Computed values

gas-phase reaction Ti(hmds)(OMe)3 → Ti(OMe)3 + hmds, hmds: bis(trimethylsilyl)amido
functional: a collision-limit estimate on PBE0-D3(BJ)
remark: not checked against measurements
log10 of an upper bound on the high-pressure rate constant in s⁻¹ (200 °C): -18.0
log10 of an upper bound on the high-pressure rate constant in s⁻¹ (300 °C): -11.1
log10 of an upper bound on the high-pressure rate constant in s⁻¹ (400 °C): -6.2

loss of one O atom from adsorbed MoO2Br2 to the Mo(110) surface, leaving MoOBr2* and O*, at a C2H5 precoverage of 3.6 per nm², simulation cell of 1.12 nm² in the surface plane
functional: optB88-vdW//rev-vdW-DF2
remark: the same calculation in rev-vdW-DF2 missed its lab check on clean surfaces' barriers; the layer rearranges into a higher form than its reference, and a lower one may exist
activation barrier from the adsorbed reactant: 0.11 eV

Nb_2 cluster adsorbed on Ta(110), lowest-energy isomer identified, without surface reaction
functional: PBEsol
remark: the same calculation in r2SCAN+rVV10 missed its lab check
binding energy per atom against isolated adatoms (positive if bound): 0.40 eV
energy to detach one atom as an isolated adatom: 0.79 eV
energy per atom relative to the bulk metal: 0.80 eV

aqueous cleavage of the Si-P bond of Si(OH)3-PH2 (a cluster model of phosphorus-doped silicon) by F⁻, 3 additional explicit H₂O, etchant at 1 mol L⁻¹, associative reaction path
functional: ωB97M-V/C-PCM//B3LYP-D4
remark: this method missed its lab check
Gibbs energy of the reactant complex relative to the separated reactants (25 °C): 2.3 kJ/mol
Gibbs energy of the first transition state relative to the separated reactants (Si-F forms, 25 °C): 35.1 kJ/mol
Gibbs energy of the first intermediate relative to the separated reactants (adduct, 25 °C): 18.4 kJ/mol
Gibbs energy of the second transition state relative to the separated reactants (Si-P breaks, 25 °C): 22.2 kJ/mol
Gibbs energy of the second intermediate relative to the separated reactants (with the bond broken and a new group on the center, 25 °C): -6.9 kJ/mol
Gibbs energy of the third transition state relative to the separated reactants (H transfer, 25 °C): 0.8 kJ/mol

Ni bulk crystal (Fm-3m), etch reaction Ni(s) + 2 HCl(g) + TMEDA(g) → NiCl2(TMEDA)(g) + H2(g) (TMEDA = tetramethylethylenediamine)
functional: RPBE//r²SCAN+rVV10
remark: only r2SCAN+rVV10 has a lab check's verdict
overall reaction energy per atom removed: -0.35 eV

paraguanajuatite (Bi2Se3), point defect Pd_i
functional: HSE06
distance from the Pd atom to its nearest neighbour, Se (charge +3): 2.55 Å
distance from the Pd atom to its nearest neighbour, Se (charge +2): 2.68 Å
distance from the Pd atom to its nearest neighbour, Se (charge +1): 2.68 Å
distance from the Pd atom to its nearest neighbour, Se (charge 0): 2.55 Å

surface reaction AlH(CH3)2(ads) → Al(CH3)2(ads) + H(ads) on Al/Ni-terminated NiAl(110) initially covered with 7.5 Cl adatoms per nm², simulation cell of 0.94 nm² in the surface plane
functional: r²SCAN+rVV10//rev-vdW-DF2
remark: the same calculation in rev-vdW-DF2 missed its lab check on clean surfaces' barriers; the saddle has no imaginary mode on a rigid slab; the saddle is mainly another motion than the bond's breaking
energy of the transition state relative to the gas-phase reactant: -1.85 eV
energy of the transition state less that on the clean surface, both relative to the gas: 0.19 eV

atomic selenium (one atom) on freestanding 1L 1H-WS2 with one vacancy in the top S sublayer
functional: r²SCAN+rVV10
remark: barely checked against measurements
energy relative to an adatom on the pristine sheet (at its deepest site): -3.97 eV